First-principles data

compound & case & functional & remark & result \\
\hline
the reaction SiCl3* → SiCl2* + Cl* on Si-terminated Mo5Si3(110) & - & RPBE//rev-vdW-DF2 & - & activation barrier relative to the adsorbed reactant 0.19 eV \\
SiH(CH3)2(ads) → SiHCH3(ads) + CH3(ads) on Ru(0001) & - & optB88-vdW//rev-vdW-DF2 & the same calculation in rev-vdW-DF2 missed its lab check & activation barrier relative to the adsorbed reactant 0.42 eV \\
dissociation step *CHNH2 → *NH2 + *CH on F/Ir(111) with 9.7 F atoms per nm² already on the surface & A = 1.03 nm² & rev-vdW-DF2 & this method missed its lab check on clean surfaces' barriers & activation barrier relative to the adsorbed reactant 1.43 eV; transition-state energy relative to the separately adsorbed products 1.06 eV; change in transition-state energy from the clean surface, with both energies relative to the gas -0.75 eV \\
the reaction Zn(C2H5)2* → Zn(C2H5)* + C2H5* on Rh(111) precovered with 6.0 Cl per nm² & 1.01 nm² cell & optB88-vdW//rev-vdW-DF2 & the same calculation in rev-vdW-DF2 missed its lab check on clean surfaces' barriers & activation barrier relative to the adsorbed reactant 0.08 eV \\
O loss from HCHO* to give CH2* and O* on the Si-terminated (10-11) facet of hexagonal-phase MoSi2 & - & r²SCAN+rVV10//rev-vdW-DF2 & the same calculation in rev-vdW-DF2 missed its lab check & activation barrier relative to the adsorbed reactant 1.14 eV; TS energy vs. gas-phase reactant -1.07 eV \\
reaction SiF3N(CH3)2* → N(CH3)2* + SiF3* on Ni-terminated δ-Ni2Si(100) (axes b < a < c) & - & optB88-vdW//rev-vdW-DF2 & the same calculation in rev-vdW-DF2 missed its lab check; DFT didn't follow the whole path & activation barrier relative to the adsorbed reactant 1.01 eV; TS energy vs. gas-phase reactant -0.17 eV \\
Si-terminated NiSi2(111): SiH2OC(CH3)(CHC(CH3)(O))* -> SiHOC(CH3)(CHC(CH3)(O))* + H* & - & optB88-vdW//rev-vdW-DF2 & the same calculation in rev-vdW-DF2 missed its lab check & activation barrier relative to the adsorbed reactant 0.60 eV \\
reaction Mo((CH3)3CN)2(N(CH3)2)* → Mo((CH3)3CN)2* + N(CH3)2* on Mo(111) & - & r²SCAN+rVV10//rev-vdW-DF2 & the same calculation in rev-vdW-DF2 missed its lab check & activation barrier relative to the adsorbed reactant 0.09 eV \\
elementary step SiH2OC(CH3)(CHC(CH3)(O))* → acac* + SiH2* over the Ni/Si-terminated NiSi(111) slab & acac: acetylacetonate & rev-vdW-DF2 & this method missed its lab check; a lower path, on which other bonds change too, may exist & activation barrier relative to the adsorbed reactant 0.98 eV \\
CH2C(O)CHNCH(a) → CH2C(O)CHNC(a) + H(a) on the Cu(111) facet & - & rev-vdW-DF2 & this method missed its lab check & activation barrier relative to the adsorbed reactant 0.95 eV \\
scission of surface-bound CH2C into surface-bound CH2 and a carbon adatom on the Al/Ni termination of NiAl(110) & - & r²SCAN+rVV10//rev-vdW-DF2 & the same calculation in rev-vdW-DF2 missed its lab check & activation barrier relative to the adsorbed reactant 1.67 eV \\
decomposition of adsorbed AlCp(CH3CH(CH2)CH3)2 to adsorbed AlCp(CH3CH(CH2)CH3) and adsorbed CH3CH(CH2)CH3 on the Al/Rh-terminated (110) surface of RhAl & - & rev-vdW-DF2 & this method missed its lab check & activation barrier relative to the adsorbed reactant 0.39 eV; TS energy vs. gas-phase reactant -2.19 eV \\
decomposition CH2N* → CH2* + N* over Al-terminated γ-TiAl(110) & - & rev-vdW-DF2 & this method missed its lab check & activation barrier relative to the adsorbed reactant 1.23 eV \\
surface reaction AlH(CH3O)_ads → AlH_ads + CH3O_ads on Al3Ta(110), Al termination & - & rev-vdW-DF2 & this method missed its lab check; the saddle has no imaginary mode on a rigid slab; the top lies below the separated reactants or products & activation barrier relative to the adsorbed reactant 0.59 eV \\
the reaction CH3NCCH2* → CH3NC* + CH2* on Si-terminated MnP-type RhSi(011) (axes b < a < c) & - & r²SCAN+rVV10//rev-vdW-DF2 & the same calculation in rev-vdW-DF2 missed its lab check & activation barrier relative to the adsorbed reactant 1.51 eV; TS energy vs. gas-phase reactant -1.04 eV \\
AlCl2* → AlCl* + Cl* on the Al-terminated Al3Ti(110) surface & - & r²SCAN+rVV10//rev-vdW-DF2 & the same calculation in rev-vdW-DF2 missed its lab check & activation barrier relative to the adsorbed reactant 0.40 eV \\
reaction MoHCp2* → MoH(Cp)* + (Cp)* on Si-terminated Mo3Si(110) & - & r²SCAN+rVV10//rev-vdW-DF2 & the same calculation in rev-vdW-DF2 missed its lab check & activation barrier relative to the adsorbed reactant 0.20 eV \\
the reaction CH3CH(CH2)OH* → CH3C(CH2)OH* + H* on Co(0001) & - & rev-vdW-DF2 & this method missed its lab check & activation barrier relative to the adsorbed reactant 0.20 eV \\
elementary step AlH(CH3)* → AlH* + CH3* on Al3Sc(111) with mixed Al/Sc termination & - & rev-vdW-DF2 & this method missed its lab check & activation barrier relative to the adsorbed reactant 1.28 eV \\
CHNH_ad → CNH_ad + H_ad on PtSi (011) (Si-terminated, axes b < a < c) & - & optB88-vdW//rev-vdW-DF2 & the same calculation in rev-vdW-DF2 missed its lab check & activation barrier relative to the adsorbed reactant 1.44 eV \\
the reaction Al(acac)I* → AlI* + acac* on Al/Ir-terminated IrAl(110) & acac: acetylacetonate & r²SCAN+rVV10//rev-vdW-DF2 & the same calculation in rev-vdW-DF2 missed its lab check; DFT didn't follow the whole path & activation barrier relative to the adsorbed reactant 1.57 eV \\
the reaction C2H5* → CH3CH* + H* on Al-terminated RuAl(100) & - & r²SCAN+rVV10//rev-vdW-DF2 & the same calculation in rev-vdW-DF2 missed its lab check & activation barrier relative to the adsorbed reactant 1.93 eV \\
the reaction AlH(acac)* → AlH* + acac* on Al-terminated θ-CuAl2(001) & acac: acetylacetonate & optB88-vdW//rev-vdW-DF2 & the same calculation in rev-vdW-DF2 missed its lab check; the surface itself rearranges & activation barrier relative to the adsorbed reactant 0.91 eV \\
the reaction IrH(PF3)4* → Ir(PF3)4* + H* on Si-terminated IrSi(011) (axes b < a < c) & - & RPBE//rev-vdW-DF2 & the barrier may be too low, as DFT didn't follow the whole path; the reactant is unbound in this method, so this means little & activation barrier relative to the adsorbed reactant 0.53 eV \\
decomposition of chemisorbed or physisorbed CH3C(CH)NCCH to surface-bound CH3C(C)NCCH and H on Co/Si-terminated CoSi(100) & - & optB88-vdW//rev-vdW-DF2 & the same calculation in rev-vdW-DF2 missed its lab check & activation barrier relative to the adsorbed reactant 1.36 eV \\
the reaction TiCpCl3* → Ti(cyclo[CCHCHCHCH])Cl3* + H* on Si-terminated C54-TiSi2(111) & - & r²SCAN+rVV10//rev-vdW-DF2 & the same calculation in rev-vdW-DF2 missed its lab check & activation barrier relative to the adsorbed reactant 1.02 eV; TS energy vs. gas-phase reactant 0.43 eV \\
surface reaction Mo(NH)Cl2(ads) → Mo(NH)Cl(ads) + Cl(ads) on the Mo/N-terminated (001) plane of β-Mo2N & - & r²SCAN+rVV10//rev-vdW-DF2 & the same calculation in rev-vdW-DF2 missed its lab check & activation barrier relative to the adsorbed reactant 0.00 eV \\
Si2Cl6* → SiCl2SiCl3* + Cl* on the Si-terminated NbSi2(10-12) surface & - & rev-vdW-DF2 & this method missed its lab check & activation barrier relative to the adsorbed reactant 0.29 eV; TS energy vs. gas-phase reactant -0.23 eV \\
the reaction Co(CO)3(NO)* → Co(CO)2(NO)* + CO* on Si-terminated CoSi2(111) precovered with 16.1 Si per nm² & 1.12 nm² cell & optB88-vdW//rev-vdW-DF2 & the same calculation in rev-vdW-DF2 missed its lab check on clean surfaces' barriers & activation barrier relative to the adsorbed reactant 1.09 eV; transition-state energy relative to the separately adsorbed products 0.47 eV; TS energy vs. gas-phase reactant 0.18 eV \\
cyclo[CH(SiI)CHCHCHCH](ads) → Cp(ads) + SiI(ads) on the mixed Ru/Si-terminated (110) surface of CsCl-structured RuSi & - & RPBE//rev-vdW-DF2 & - & activation barrier relative to the adsorbed reactant 0.71 eV \\